Calculated properties

We ran MACE-MPA-0 (machine-learned potential) on Mn3Ni6InGa2 (P-3m1) (ε_biax = +2.4% in the (0001) plane) and found that its cell volume per atom is 13 Å^3/atom.
When ScYN2 (R-3m) is calculated with r2SCAN, the cell volume per atom is 13 Å^3/atom.
We ran PBEsol on Mo3WSi8 (Immm) (remark: doubtful: it includes the strain energy of another functional's geometry) and found that its E_form is -0.6 eV atom⁻¹.
We ran PBEsol on HfPtSi (F-43m) (+3% strain along [001], no Poisson relaxation) and found that its calculated energy gap is 1.1 eV.
When Na2NiO2 (Immm) (+1% [100] uniaxial strain) is calculated with B3LYP, the calculated energy gap is 3.6 eV.
We ran LDA on HfTi5N6 (C2/m) and found that its cell volume per atom is 9 Å^3/atom.
When LiCuSb (P63mc) is calculated with PET-OMAD-S (machine-learned potential), the cell volume per atom is 17 Å^3/atom.
When GaAlAsSb (R3m) is calculated with r2SCAN (remark: doubtful: it includes the strain energy of another functional's geometry), the E_form is -0.4 eV atom⁻¹.